RuNiSi2 (No. 4)
functional: PBE
calculated band gap: 0.00 eV